Calculated properties

Crystal & Space group & Case & Functional & Remark & Cell volume per atom [Å3/atom] \\
\hline
CrNi3 & I4/mmm & - & HSE & doubtful & 12 \\
Al1 Au1 Sc1 & P$\bar{6}$2c, #190 & biaxially strained by +0.8% in the (10$\bar{1}$0) plane & GGA-PBEsol & - & 18 \\
Sr6CTeCl6 & P4/mmm & - & LDA & - & 29 \\
C1 Ge1 & P3m1, #156 & at p = 4 GPa & GFN1-xTB (tight binding) & - & 12 \\